DFT results

Within r2SCAN with HSE06 band edges, a N-for-S substitution in CuAlSeS [I2_12_12_1] (remark: further charges may be stable) is found to have an unpaired electron count at charge 0 of 1 and an unpaired electron count at charge -1 of 0.00.

Pb migration by the vacancy mechanism in PbZrO3 [Pbam] (charge: 2, path: the easiest that leads in all three directions) was studied in r2SCAN on a learned potential's paths, where its activation energy for migration in all three dimensions equals 3.02 eV.

Within r2SCAN with HSE06 band edges, F on O's site in Ba3CdTa2O9 [P-3m1] (site 6i at 0.18 0.82 0.69, in the growth that favours it most) (remark: further charges may be stable) is found to have a defect formation energy E^f for a mid-gap Fermi level of -0.02 eV.

A neutral missing Zn atom in ordered ZnSe0.8S0.2 [R3m] (3a site (0, 0, 0.2), Zn-rich conditions) was studied in DFT (r2SCAN), where its E_f (unrelaxed) equals 3.87 eV and its ΔM_tot equals 0.0 Bohr magnetons.

Within DFT (r2SCAN), La5Ti4O15 (lanthanum titanium oxide) [P-3c1] is found to have a μ_0M of 0.040 T and a spin polarization at the Fermi level of 88 %.

The (110) surface of Ta2O5 [Pbam] (ending in O over O and Ta) was studied in DFT (r2SCAN), where its energy of filled surface states above the top of the valence band equals 1.17 eV and its isotropic part of the surface stress tensor (positive for tension) equals 0.4 N/m.

Within r2SCAN+rVV10, the (21-30) surface of wurtzite InP [P63mc] (ending in InP over InP) is found to have a surface relaxation Δz of the outer In atoms (relative to the slab center, outward positive) of -0.52 angstrom and a surface relaxation Δz of the outer P atoms (relative to the slab center, outward positive) of 0.20 angstrom.

Within DFT (r2SCAN), the BaMnAsF (100) surface [P4/nmm] (BaMnAsF-terminated, with BaMnAsF beneath) is found to have a surface relaxation Δz of the outer As atoms (relative to the slab center, outward positive) of -0.05 angstrom, a surface relaxation Δz of the outer Ba atoms (relative to the slab center, outward positive) of -0.10 angstrom, a surface relaxation Δz of the outer Mn atoms (relative to the slab center, outward positive) of -0.35 angstrom and a surface relaxation Δz of the outer F atoms (relative to the slab center, outward positive) of 0.09 angstrom.

Within r2SCAN with HSE06 band edges, a Li-for-Cd substitution in CdPdF6 (cadmium palladium fluoride) [R-3] (remark: further charges may be stable) is found to have a FWHM at 300 K of the luminescence from electron capture by a centre of charge 0 of 0.52 eV.

Within r2SCAN+U+rVV10, the (10-13) surface of TiBr2 [P-3m1] (ending in Br over Br, Ti and Br) is found to have a magnetic moment within the atomic spheres of the uppermost Ti atoms of 1.60 Bohr magnetons.

B on Si's site next to Bi on Si's site in diamond cubic Si [Fd-3m] was studied in hybrid DFT (HSE06), where its association energy for Fermi energy at the valence band edge (> 0 is attractive) equals 0.60 eV, its association energy for Fermi energy at mid-gap (> 0 is attractive) equals 0.60 eV, its association energy for Fermi energy at the conduction band edge (> 0 is attractive) equals 0.56 eV and its association energy for neutral defects (> 0 is attractive) equals 1.70 eV.

Within hybrid DFT (HSE06), Cl on O's site in M-type LuTaO4 [C2/c] (site 8f at 0.16 0.29 0.66) (remark: further charges may be stable) is found to have an ε(+/−) − E_v of 4.48 eV and an E_c − ε(+/−) of 1.24 eV.

Within hybrid DFT (HSE06), a (010) slab of BaVO2(AsO4) [P2_1/c] (O-terminated, with Ba beneath, from the bulk band edges) is found to have an electron affinity (EA) of 3.4 eV.

A missing S atom in wurtz-stannite Li2CdSnS4 (under growth conditions most conducive to the defect, on the 2a site at (0, 0.68, 0.63)) was studied in r2SCAN with HSE06 band edges (remark: further charges may be stable), where its formation energy in the +2 charge state with the Fermi level at the valence band maximum equals -1.15 eV, its formation energy in the +1 charge state with the Fermi level at the valence band maximum equals 0.04 eV, its formation energy in the 0 charge state with the Fermi level at the valence band maximum equals 1.08 eV, its formation energy in the -1 charge state with the Fermi level at the valence band maximum equals 4.38 eV and its formation energy in the -2 charge state with the Fermi level at the valence band maximum equals 7.91 eV.

A random alloy of Bi2Te2Se0.4S0.6 [R-3m] was studied in hybrid DFT (HSE06), where its theoretical bandgap energy equals 0.7 eV.

A missing Y atom in strontium yttrium oxide [Fd-3m] was studied in r2SCAN with HSE06 band edges, where its unpaired electron count at charge +1 equals 0.00, its unpaired electron count at charge 0 equals 1, its unpaired electron count at charge -1 equals 0.00, its unpaired electron count at charge -2 equals 1 and its unpaired electron count at charge -3 equals 0.00.

Interstitial H in LaSbO4 [P21/c] was studied in r2SCAN with HSE06 band edges (remark: further charges may be stable), where its ε(+/−) − E_v equals 3.71 eV and its E_c − ε(+/−) equals 1.25 eV.

An I-for-Te substitution in hexagonal gallium telluride was studied in r2SCAN+rVV10 with HSE06 band edges (remark: further charges may be stable), where its zero-phonon line energy E_ZPL for capture of a hole by the defect with charge -1 equals 0.59 eV, its E_rel (h⁺ capture at q = -1) equals 0.44 eV, its average phonon energy for hole capture in charge state -1 equals 12 meV, its lower bound on the HR factor for hole capture at charge -1 equals 35.1 and its classical activation energy for non-radiative capture of a hole by the defect with charge -1 equals 0.01 eV.

Within hybrid DFT (HSE06), the ordered CuIn0.5Ga0.5Te2 (101) surface [I-4] (Te-terminated, with Ga beneath, from the bulk band edges) is found to have an electron affinity (EA) of 4.0 eV.

Within r2SCAN+rVV10, the C45H27EuO6 (001) surface [P1] (H-terminated, with H, H (out of HC), C, C, half a plane of H, C (out of HC) and C beneath) is found to have an electron work function of 4.3 eV.

A (111) slab of Sr5CaO6 (strontium calcium oxide) [C2/m] (Sr2O2-terminated, with SrCaO2 beneath, from the bulk band edges) was studied in DFT (r2SCAN), where its E_vac − E_VBM equals 4.0 eV.

A (010) slab of Nb-Rh compound NbRh2 [Cmmm] (Rh-terminated, with Nb beneath) was studied in DFT (r2SCAN), where its electron work function equals 4.7 eV.

Within DD-RSH-CAM, a N-for-O substitution in Ba2NdSbO6 [R-3] (remark: further charges may be stable; 4f levels left out) is found to have an ε(0/−) − E_v of 3.39 eV and an E_c − ε(0/−) of 3.74 eV.

Within DD-RSH-CAM, the H interstitial in ordered Ga1.5Al0.5O3 [R-3] is found to have an ε(+/−) − E_v of 6.12 eV and an E_c − ε(+/−) of 0.64 eV.